[LAK on r2SCAN geometries] a-InGaZnO (In:Ga:Zn = 2:1:2), O atom (bonded to 1 In, 1 Ga and 1 Zn; 3.75 Å from the defect) at interstitial H (charge -1; as a hydroxyl; nearest metals Zn at 2.3 Å, Ga at 2.5 Å, Ga at 2.5 Å, Zn at 2.6 Å and Zn at 2.8 Å) (remark: such values missed their lab check; a learned potential made the glass; metals trap two of the electrons, and in HSE06 such forms are almost never as stable as charge +1): nuclear quadrupole coupling constant C_Q of ¹⁷O = 3.90 MHz
[one-shot HSE06 on r2SCAN+rVV10 orbitals and geometries] polar o-phase (Pca21) HfO2 (001) film with 2 layers of metal ions and vacuum on both sides, polar axis ∥ c, bare, relaxed in-plane cell, as-cut areas, +/− faces defined by as-cut P (remark: not checked against measurements): E(parent bulk) − E(monoclinic P21/c bulk) = 71.9 meV per cation
[DD-RSH-CAM] HfZrO4 (P-1), Sb on Zr's site, an ordered alloy (remark: this method missed its lab check): charge-state transition level (-/+) referenced to the VBM = 3.92 eV, charge-state transition level (-/+) under the CBM = 2.59 eV
[rev-vdW-DF2] SiI(ads) on Cu(111) (remark: this method missed its lab check): formation energy taking SiH4(g), HI(g) and H2(g) as reference states = -1.11 eV
[rev-vdW-DF2//r2SCAN+rVV10] amorphous Si3N4 surface with 4.3 NH2 nm⁻² and 4.3 NH nm⁻², reaction N-[C2H6ClSi]* + MoO2Cl2 → N-MoOCl2(O[C2H6ClSi])* at a full inhibitor layer of dichlorodimethylsilane (bound by SiMe2Cl2 + H* → SiC2H6Cl* + HCl; 2.6 per nm²), less one molecule per cell,, A = 1.16 nm² per cell (remark: not checked against measurements; its edge-sharing tetrahedra may be unusually reactive; one patch of a glass that a learned potential made; the slab has a lower form): E_TS − E(separated reactants) = 1.43 eV, surface reaction barrier starting from the adsorbed state = 2.49 eV, ΔE_r for forming the adsorbed products from the non-interacting reactants = -0.61 eV
[r2SCAN+rVV10//rev-vdW-DF2] reaction Rh(C2H4)2(acac)* → Rh(CH3C(O)CHC(CH2)O)(C2H4)2* + H* on Rh(111), acac: acetylacetonate (remark: this method puts whole depositions too far uphill; the slab's lower magnetic state isn't used): reaction energy at infinite separation of the adsorbed species = -0.42 eV
[RPBE-D3//r2SCAN+rVV10] SnCl2 adsorbed on α-cristobalite SiO2(101) with 4.9 × 10¹⁴ single silanols per cm², molecularly adsorbed at 0.61 per nm² (remark: the same calculation in r2SCAN+rVV10 missed its lab check): adsorption energy (negative if bound) = -0.83 eV
[PBEsol (partly with r2SCAN force constants) + T-matrix and Boltzmann transport] diamond cubic Si, substitutional Mn dopant, defect conc. 1E20/cm³, zero charge, 3 unpaired e⁻ (remark: the same calculation in r2SCAN missed its lab check; leaves out scattering by the defect's spin or reorientation; rough, as its electronic state depends on the k-points; rough, as an atom is too loosely held to be harmonic): lattice thermal conductivity at 300 K with a boundary scattering length of 20 nm = 10.6 W/m·K, lattice thermal conductivity at 300 K with a boundary scattering length of 100 nm = 18.1 W/m·K, lattice thermal conductivity at 300 K with a boundary scattering length of 1000 nm = 23.4 W/m·K
[r2SCAN molecular dynamics] MgO (Fm-3m), recoiling Mg atom, bonded to 6 O, 184-atom cell at 0 K, kicked about 3° off [110], 43° from pointing at a bonded neighbour, on a line that passes 0.1 Å from the Mg atom 3.0 Å ahead (remark: this method missed its lab check in oxides; the damage is inferred, as a replacement chain ran right across the periodic cell): displacement threshold T_d for residual damage of any type = 34.2 eV, threshold displacement energy for Frenkel pair formation (not necessarily involving the struck atom) = 34.2 eV
[DFT-LDA] wurtzite AlN with Mg on 16.7% of the cation sites and Hf on 16.7% of the cation sites, (0001) film at -1% biaxial strain, one quasi-random Al32Mg8Hf8N48 cell (remark: not checked against measurements): static dielectric tensor component ε_11 = ε_22 at constant strain (3 ∥ c) = 9.21, static dielectric constant along c at fixed strain = 12.01
[DFT (PBEsol)] SrTiO3-based perovskite alloy with 1 La on the Sr sublattice and 1 Al on the Ti sublattice per 4 formula units, lowest-energy config. found, fully strained (001) epi film on SrRuO3, SG P1 (remark: not checked against measurements; for one orientation of the dopants): lowest optical phonon frequency at q = 0 (20-atom cell, no non-analytic correction) = 30 1/cm, max. optical phonon freq. at Γ (20-atom cell, no NAC) = 803 1/cm
[B2GP-PLYP-D3(BJ)//ωB97X-D3(BJ)] gas-phase dissociation Htriaz → triaz + H, parent molecule: 1,3-diisopropyltriazene, triaz: the neutral radical of the 1,3-diisopropyltriazenido ligand (remark: not checked against measurements): BDE(0 K) = 3.95 eV
[optB88-vdW//r2SCAN+rVV10] clean cobalt (0001) surface, bis(ethylcyclopentadienyl)ruthenium adsorbed on a full inhibitor layer of 3-hexyne (bound by hexyne → C6H9* + ½ H2; 3.4 per nm²), A = 1.47 nm² per cell (remark: not checked against measurements): molecular E_ads, negative for exothermic adsorption = -0.90 eV
[r2SCAN meta-GGA] a-InGaZnO (In:Ga:Zn = 4:2:3), O atom (bonded to 1 Ga and 2 Zn at 1.81 to 1.94 Å), quenched, defect-free, sample ID 5 (remark: such values missed their lab check; a learned potential made the glass): nuclear quadrupole coupling constant C_Q of ¹⁷O = 4.57 MHz, EFG asymmetry parameter η = 0.87
[r2SCAN meta-GGA] w-Al0.83Sc0.17N:Lu with Lu at 12.5% of cation sites, 0 GPa, Al34Sc8Lu6N48 quasirandom supercell, single configuration, one polar domain (remark: the same calculation in r2SCAN+rVV10 missed its lab check): 33 component of the piezoelectric strain tensor d = 16.4 pm/V, 31 component of the piezoelectric strain tensor d = -6.2 pm/V, 15 component of the piezoelectric strain tensor d = -2.5 pm/V, d33,f of a substrate-clamped film along the c axis = 9.56 pm/V
[optB88-vdW//r2SCAN+rVV10] clean ruthenium (0001) surface, reaction Ru(tmm)(CO)3 → Ru(tmm)(CO)2* + CO* (Ru(tmm)(CO)3 = tricarbonyl(trimethylenemethane)ruthenium) at a full inhibitor layer of 1,2,4-triazole (bound by triazole → C2H3N3*; 3.8 per nm²), less one molecule per cell,, A = 1.57 nm² per cell (remark: not checked against measurements; the inhibitors move aside, over an unknown barrier): ΔE_r for forming the adsorbed products from the non-interacting reactants = -1.57 eV
[r2SCAN+rVV10] AlN(0001) surface with three F atoms per four surface Al atoms, surface F atom (bonded to Al; level with the adsorbate-free surface's top heavy atom; one of 5 alike) beside reacted AlCl3 (split into AlCl2 (on Al and F) and Cl (on Al)), areal coverage of 1.00 per square nanometer (remark: the slab has an unscreened polarization field; other products may be lower): fluorine–aluminum bond length = 1.65 Å
[r2SCAN meta-GGA] In2O3 in the amorphous phase, O atom (bonded to 3 In; 3.67 Å from the defect) at interstitial H (charge +1; as a hydroxyl; nearest metals In at 2.7 Å, In at 2.7 Å, In at 2.8 Å, In at 3.1 Å and In at 3.3 Å) (remark: such values missed their lab check; a learned potential made the glass; includes a lasting rearrangement of the glass): nuclear quadrupole coupling constant C_Q of ¹⁷O = 4.68 MHz, EFG asymmetry parameter η = 0.40
[harmonic transition-state theory on rev-vdW-DF2] the reaction CCCC* → CCC* + C* on Ni/Si-terminated NiSi(111) (remark: this method missed its lab check on barriers; the saddle has no imaginary mode on a rigid slab; the surface itself rearranges; the barrier may be too low, as DFT didn't follow the whole path; the barrier may be far too high, as the path may not begin at the reactant's lowest pose): log10(k_1/s⁻¹), forward step, T = 200 °C = -4.0, log10(k_1/s⁻¹), forward step, T = 300 °C = -1.0, log10(k_1/s⁻¹), forward step, T = 400 °C = 1.1
[ωB97M-V/SMD//B3LYP-D4] second intermediate in the aqueous cleavage of the Si-O bond of Si(OH)F2-OH by HF, 3 further explicit waters, etchant at 1 mol/L, associative path; at this point: adduct: Si-O Wiberg bond order (bond to the leaving group) = 0.56, IAO-derived charge of the silicon center = 2.03 e, IAO charge on the leaving O = -0.73 e
[DLPNO-CCSD(T)/CBS//B3LYP-D4 plus ωB97M-V/SMD solvation] aqueous SiH3-NHSiH3 + H2O reaction (Si–N cleavage, cluster model of hydrogen-rich nitride or polysilazane), extra explicit H2O: 3, medium: pure water, mechanism: associative (remark: this method missed its lab check; a structure keeps a stray imaginary mode): Gibbs energy of the third transition state relative to the separated reactants (Si-N breaks and Si-O breaks, 25 °C) = 96.0 kJ/mol
[r2SCAN+rVV10] Y-substituted GaN in the rocksalt structure (Y cation-site fraction 33.3%), fully relaxed, single Ga32Y16N48 SQS: V/N_cation = 23.67 Å³
[PBEsol + Boltzmann transport with a constant relaxation time] parkerite-type Pd3Bi2Se2, structure relaxed with r2SCAN, axes chosen so that a > b > c (remark: the same calculation in r2SCAN missed its lab check on Hall coefficients for a constant mean free path; the mean Hall coefficient's sign depends on the scattering that is assumed): ordinary Hall effect (OHE) coefficient averaged over orientations at 295 K (weak field, negative for electrons) = 2.91 ×10⁻¹⁰ m³/C
[r2SCAN+rVV10] capacitor stack at 0 V (film: wurtzite AlN (0001), both electrodes: Co (0001)), 8 cation planes thick, hcp Co strained to fit the film, abrupt single-domain model, at the interface that the polarization points away from (remark: not checked against measurements; an electrode reconstructed): d_int (last cation plane of the film to first plane of the electrode) = 2.51 Å, electrode rumpling (first atomic layer) = 0.20 Å, electrode Bader charge (half nearest the interface) = 3.44 e/nm², mean magnetic moment in the electrode's first plane = 1.83 μB, ⟨q_Bader⟩ of the film's outermost N atoms = -2.12 e, height of the film's outermost N atom relative to its last cation plane = 0.70 Å
[HISS] V_O in a-In-Ga-Zn-O (In:Ga:Zn = 3:2:1), Fermi energy at E_C, chemical potential set by ½O2 (remark: a learned potential made the glass; not checked against measurements): standard deviation among samples of the sum E_f(most stable site) + long-range E_m, charge +2 = 0.21 eV
[r2SCAN + transition-state theory] oxygen vacancy in amorphous mixed In–Ga oxide, metal ratio In:Ga = 3:1, independent structural model 3 with 180 atoms (remark: a learned potential made the glass; not checked against measurements): base-10 logarithm of the defect diffusivity in cm²/s at 100 °C in the +2 charge state = -18.7, base-10 logarithm of the defect diffusivity in cm²/s at 200 °C in the +2 charge state = -14.9, base-10 logarithm of the defect diffusivity in cm²/s at 300 °C in the +2 charge state = -12.5, base-10 logarithm of the defect diffusivity in cm²/s at 400 °C in the +2 charge state = -10.8
[ωB97X-D3(BJ)] gaseous BH2(NHMe)⁺, doublet, cation of: (methylamino)borane: Hirshfeld charge q(B) = 0.35 e, Hirshfeld charge q per single-atom H ligand on the central B = 0.02 e, Hirshfeld charge on the methylamido ligand = 0.62 e, Hirshfeld ρ_s(B) = 0.07, Hirshfeld spin population per terminal H on the central B = 0.05, Hirshfeld spin population on the methylamido ligand = 0.84
[DD-r2SCAN] monoclinic ZrO2 (P21/c), W on Zr's site, net spin 2 μB at charge 0 and 3 μB at charge -1: generalized coordinate change ΔQ, charge states 0/-1 = 3.67 amu^½ Å, max. atomic displacement, 0/-1 = 0.35 Å
[r2SCAN meta-GGA] crystalline germanium (Fd-3m) with 2.0×10²⁰ cm⁻³ of indium impurities occupying 0.463% of the lattice sites, periodically repeated neutral dopants, lattice constants fixed at the undoped r2SCAN values, no SOC, L-point conduction band edge (remark: not checked against measurements): no. of itinerant holes per dopant atom = 1
[DD-r2SCAN] InGaZnO4 (P2/m), W on In's site next to interstitial H, with its cations ordered, on the In site with 6 O neighbours at a mean 2.19 Å, net spin 1 μB at charge +3 and 2 μB at charge +2 (remark: the pair isn't bound at some charges; such values missed their lab check): photoluminescence linewidth at 0 K for recombination of a valence-band hole with the defect in charge state +2 = 0.50 eV
[CCSD(T)//ωB97X-D3(BJ)] dissociative electron attachment to gas-phase SiF2(NH3) yielding F⁻ and SiF(NH3) (remark: not checked against measurements): thermochemical threshold at 0 K = 3.17 eV
[DFT (PBEsol)] CrB-type YGe, after r2SCAN structural relaxation, unit cell with c < a < b: average Fermi velocity = 5.13 ×10⁵ m/s